Computed values

- baddeleyite-type HfO2, Mo_i center: r2SCAN with HSE06 band edges (remark: a lower state may be missing; less sure for a partly filled d or f shell; the host's gap may be too narrow) transition level above valence band (0/-1) 4.95 eV, transition level below conduction band (0/-1) 0.73 eV
- monoclinic As2Se3 (space group P21/c), K on As's site, on the 4e site with 3 Se neighbours at a mean 2.42 Å: DD-RSH-CAM transition level above valence band (0/-2) 1.49 eV, transition level below conduction band (0/-2) 0.67 eV
- GaAl7N8 (space group Cm), Mn_Ga center, atomically ordered alloy: DD-RSH-CAM (remark: less sure for a partly filled d or f shell; a charge may not be stable; this method missed its lab check) transition level above valence band (+3/+2) 0.05 eV, transition level below conduction band (+3/+2) 5.94 eV
- HfZrO4 (space group Pc), Al_Hf center, total spin moment of 2 μB in the +1 charge state and 1 μB in the 0 charge state: r2SCAN meta-GGA (remark: the same atoms are lower as another defect; one charge would lose its carrier to a band; the host itself traps this carrier about as well; this method missed its lab check) transition level above valence band (+1/0) -0.17 eV, transition level below conduction band (+1/0) 4.64 eV
- InAl3P4 (space group P-43m), Rh_Al center, atomically ordered alloy: DD-RSH-CAM (remark: less sure for a partly filled d or f shell) transition level above valence band (+1/0) 0.74 eV, transition level below conduction band (+1/0) 1.81 eV, transition level above valence band (0/-1) 1.35 eV, transition level below conduction band (0/-1) 1.20 eV, transition level above valence band (-1/-2) 2.16 eV, transition level below conduction band (-1/-2) 0.39 eV
- diamond cubic Si (space group Fd-3m), F_i–Pt_Si pair, global-minimum configuration found for each charge state: DD-r2SCAN transition level above valence band (0/-1) 0.72 eV, pressure coefficient of the transition level's height above the valence band (0/-1) -32 meV/GPa, pressure coefficient of the transition level's depth below the conduction band (0/-1) 15 meV/GPa
- Mg3CdTe4 (space group P-43m), Ge_Te center, atomically ordered alloy: G0W0@r2SCAN + r2SCAN+rVV10 relaxation energies (remark: spin-orbit coupling matters here, and is left out; a charge may not be stable; an unsure finite-size correction; the host's gap may be too narrow; not converged with the cell's size; not checked against measurements) transition level above valence band (+4/+2) 0.49 eV
- free-standing GaS monolayer with an In adatom: HSE06 hybrid DFT (remark: such values missed their lab check) transition level above valence band (+1/0) 2.56 eV, transition level below conduction band (+1/0) 0.68 eV, transition level relative to the vacuum level (+1/0) -4.21 eV, transition level above valence band (0/-1) 2.71 eV, transition level below conduction band (0/-1) 0.53 eV, transition level relative to the vacuum level (0/-1) -4.07 eV
- InAlP2 (space group P-4m2), Zn_Al center: DD-RSH-CAM (remark: may be too deep; this method missed its lab check) transition level above valence band (0/-1) 0.29 eV, transition level below conduction band (0/-1) 2.08 eV
- Al7BN8 (space group Cm), Si_N center, ordered alloy, 2a site coordinated by 1 B and 3 Al at an average distance of 1.83 Å: DD-RSH-CAM (remark: a charge may not be stable; this method missed its lab check) transition level above valence band (+4/+3) 2.65 eV, transition level below conduction band (+4/+3) 3.24 eV